{"compound": "BaMgPtGe₂ (100)", "space_group": "I4̄m2, #119", "system": "slab thickness = 6.6 Å", "method": "DFT (PBEsol)", "calculated band gap [eV]": 0.00}
{"compound": "UPdSn", "space_group": "P63/mmc", "system": "(10-10) surface, 8.5 Å film", "method": "PET-OMat-S (machine-learned potential)", "surface energy [J/m2]": 1.03}
{"compound": "GaAl2PSb2", "space_group": "Imm2", "system": "(100) surface, 8.4 Å film", "method": "N12-SX", "calculated band gap [eV]": 1.55}
{"compound": "AlB2-type zirconium diboride", "system": "Co replacing Zr, 1 of 8 replaced", "method": "r2SCAN meta-GGA", "lattice constant a [Å]": 3.136, "lattice constant c [Å]": 3.551, "mean distance from the doped site to its 12 nearest neighbours [Å]": 2.515, "change in volume per atom [%]": -2.001}
{"compound": "TiMo₃S₈", "space_group": "Pmm2, #25", "system": "neutral S vacancy (site 1 of 4), cell size N_atoms = 24", "method": "r2SCAN+D3(BJ)", "mean outward shift of the defect site's first shell of neighbours [Å]": 0.132, "largest shift of a host atom [Å]": 0.403}
{"compound": "TiPdP (001)", "space_group": "Pnma, #62", "system": "slab thickness = 10.9 Å", "method": "DFT (PBEsol)", "surface energy [J/m2]": 1.93}
{"compound": "B2 VRu", "space_group": "Pm3̄m, #221", "method": "WC", "density of states within about 0.4 eV of the Fermi level [states/eV per atom]": 1.703}
{"compound": "Cu₂PdSn", "space_group": "Pmn2₁, #31", "system": "neutral Pd-on-Sn antisite defect, cell size N_atoms = 32", "method": "r2SCAN meta-GGA", "mean outward shift of the defect site's first shell of neighbours [Å]": -0.041, "largest shift of a host atom [Å]": 0.141}
{"compound": "CoPtNi₃", "space_group": "R3m, #160", "method": "PET-OMat-S (machine-learned potential)", "lowest optical phonon at the zone centre (negative if imaginary) [cm⁻¹]": 64.68}
{"compound": "ScSeS (001)", "space_group": "C2/m, #12", "system": "slab thickness = 10.1 Å", "method": "DFT (PBEsol)", "ionization energy [eV]": 5.13}
{"compound": "Al4N3P", "space_group": "Pm", "system": "As substituting for P, 1 in 4", "method": "HSE06 hybrid DFT", "calculated widest gap near the Fermi level [eV]": 1.194, "calculated gap between filled and empty levels [eV]": 1.194}
{"compound": "CaZn₃Al (100)", "space_group": "I4mm, #107", "system": "slab thickness = 6.2 Å", "method": "DFT-LDA", "remark": "doubtful: it includes the strain energy of another functional's geometry", "surface energy [J/m2]": 1.10}
{"compound": "AlSCl", "space_group": "P2₁/m, #11", "system": "neutral S-on-Cl antisite defect, cell size N_atoms = 48", "method": "OFR2", "net spin moment of the cell [μB]": 1, "largest spin moment on one atom [μB]": 0.541}
{"compound": "Pd₃Ag₄", "space_group": "Immm, #71", "method": "DFT-LDA", "calculated band gap [eV]": 0.00}
{"compound": "TaV3Ga2C2", "space_group": "P3m1", "system": "Fe substituting for V (site 1 of 3), 16.7% Fe", "method": "DFT (PBEsol)", "remark": "doubtful", "net spin moment of the cell [μB]": 1.531}
{"compound": "MAX-phase V₂GaC (101̄0)", "system": "slab thickness = 7.5 Å", "method": "DFT (PBEsol)", "work function [eV]": 4.14}
{"compound": "CsNiC2N2Cl", "space_group": "I4/mmm", "system": "Au substituting for Ni (next to 4 C), 1 in 4", "method": "r2SCAN meta-GGA", "largest spin moment on one atom [μB]": 1.610}
{"compound": "RuPdGa₂", "space_group": "Fm3̄m, #225", "system": "Co replacing Ru, 1 of 8 replaced", "method": "r2SCAN+rVV10", "substitution energy [eV]": 0.56}
{"compound": "Sc₃Co₂Pd (110)", "space_group": "P4/mmm, #123", "system": "slab thickness = 6.7 Å", "method": "DFT-LDA", "remark": "doubtful", "density of states within about 0.2 eV of the Fermi level [states/eV per atom]": 0.861}
{"compound": "AlGeTe₃", "space_group": "P3̄1m, #162", "system": "2D sheet, 2-layer", "method": "rVV10", "electron affinity [eV]": 4.53}
{"compound": "Ti3Pt3Ge2Si", "space_group": "Imm2", "system": "neutral Pt-on-Ge antisite, 36-atom cell", "method": "r2SCAN+rVV10", "remark": "doubtful: the moment doesn't fit the electron count, so bands are partly filled on this k-mesh", "calculated widest gap near the Fermi level [eV]": 0.533, "calculated gap between filled and empty levels [eV]": 0.000}
{"compound": "ordered SnS₁.₆Se₀.₄", "space_group": "C2/m, #12", "system": "2D sheet, 2-layer", "method": "rVV10", "ionization energy [eV]": 6.37}
{"compound": "CoPt3", "space_group": "Pm-3m", "system": "Ta substituting for Pt, 1 in 24", "method": "DFT (PBEsol)", "density of states within about 0.4 eV of the Fermi level [states/eV per atom]": 1.245, "spin polarisation near the Fermi level [%]": -46.77, "largest spin moment on one atom [μB]": 1.845}
{"compound": "Ni₆Co₅Al", "space_group": "Immm, #71", "method": "MACE-MPA-0 (machine-learned potential)", "shear modulus (Hill average) [GPa]": 99.34, "Young's modulus (Hill average) [GPa]": 255.4, "highest zone-centre vibration of the computed cell [cm⁻¹]": 310.8, "Poisson's ratio (Hill average)": 0.286, "longitudinal speed of sound in a polycrystal [km/s]": 6.280, "transverse speed of sound in a polycrystal [km/s]": 3.440}
{"compound": "BeCdSe₂", "space_group": "I4̄2d, #122", "system": "neutral Cd vacancy, cell size N_atoms = 32", "method": "HSE12s", "calculated widest gap near the Fermi level [eV]": 1.603, "calculated gap between filled and empty levels [eV]": 0.593, "net spin moment of the cell [μB]": 2, "largest spin moment on one atom [μB]": 0.316}
{"compound": "AgCuGa₂Se₂Te₂", "space_group": "C2, #5", "method": "HSE06 hybrid DFT", "calculated widest gap near the Fermi level [eV]": 1.256, "calculated gap between filled and empty levels [eV]": 1.256}
{"compound": "manganese carbonate (010)", "space_group": "P2/c, #13", "system": "slab thickness = 14.3 Å", "method": "vdW-DF-C09", "remark": "not the ground state", "electron affinity [eV]": 3.72}
{"compound": "PtSn2", "space_group": "P21/c", "system": "(001) surface, 12.0 Å film", "method": "DFT (PBEsol)", "surface energy [J/m2]": 0.78}
{"compound": "rock-salt tantalum carbide", "space_group": "Fm3̄m, #225", "system": "As replacing Ta, 1 of 27 replaced", "method": "MS-B86bl", "remark": "doubtful: it includes the strain energy of another functional's geometry", "substitution energy [eV]": 4.62}
{"compound": "ScV₂AlO₆", "space_group": "R3, #146", "system": "neutral vanadium vacancy (site 2 of 2), 40-atom host supercell, chemical potentials taken from the elemental phases", "method": "DFT (PBEsol)", "formation energy [eV]": 2.14}
{"compound": "CsHO (100)", "space_group": "Pnma, #62", "system": "slab thickness = 6.6 Å", "method": "HISS+SOC", "electron affinity [eV]": 0.63}
{"compound": "YPtAs", "space_group": "P6₃/mmc, #194", "system": "neutral interstitial As, 36-atom host supercell, chemical potentials taken from the elemental phases", "method": "PET-MAD-S 1.6 (machine-learned potential)", "formation energy [eV]": 1.37}